4H-SiC (P63mc), Rh on C's site, 4H polytype, quasi-cubic (k) C site, charge -1, Rh relaxed off the site, no free-carrier scattering, 1e20 defects/cm³ by HSE06 (partly with r²SCAN force constants) + T-matrix and Boltzmann transport (remark: the same calculation in r2SCAN missed its lab check on dopants that give free carriers; the defect's scattering is probably a little low; from a small supercell, whose images affect the defect strongly) → ⟨τ_ph-def⁻¹⟩ at 2 THz 1.4 ns⁻¹, ⟨τ_ph-def⁻¹⟩ at 3 THz 14 ns⁻¹, ⟨τ_ph-def⁻¹⟩ at 4 THz 220 ns⁻¹, ⟨τ_ph-def⁻¹⟩ at 6 THz 150 ns⁻¹, ⟨τ_ph-def⁻¹⟩ at 8 THz 120 ns⁻¹, ⟨τ_ph-def⁻¹⟩ at 12 THz 140 ns⁻¹